| crystal | symmetry | functional | shear modulus of elasticity [GPa] | Young's modulus [GPa] | experimental value |
|---|---|---|---|---|---|
| CaCu5-type Fe5Gd | - | r2SCAN | 63 | 160 | - |
| Rh4La3Ge4 | No. 71 | r2SCAN | 44 | 117 | - |
| CdGa4As4S | I-4 | r2SCAN+rVV10 | 37 | 93 | - |
| rock-salt InN | Fm-3m | r2SCAN | 110 | 275 | - |
| Ga2NiNd | No. 65 | r2SCAN+rVV10 | 57 | 145 | - |
| MgAu3 | Pm-3m | r2SCAN | 26 | 74 | - |
| Zn2Si3O8 | No. 212 | r2SCAN | 86 | 225 | - |
| CoFe6Si | No. 166 | r2SCAN | 91 | 235 | - |
| kagome-staircase manganese orthovanadate | - | r2SCAN | 50 | 131 | - |
| TiAl3 | I4/mmm | r2SCAN | 97 | 227 | TiAl3 (tI8, I4/mmm): shear modulus = 93 GPa (polycrystal, average of single-crystal constants), Young's modulus = 215.7 GPa (polycrystal, average of single-crystal constants) |
| AlCu4 | No. 198 | r2SCAN | 56 | 148 | - |
| CdBeSe2 | I-42d | r2SCAN | 30 | 77 | - |
| CuZn3InS5 | C2221 | r2SCAN+rVV10 | 32 | 84 | - |
| CdCuAgSiTe4 | No. 82 | r2SCAN+rVV10 | 19 | 50 | - |
| NiSbO4 | No. 65 | r2SCAN | 63 | 172 | - |
| Mg4Fe3GaO16B4 | No. 6 | r2SCAN+U | 77 | 199 | - |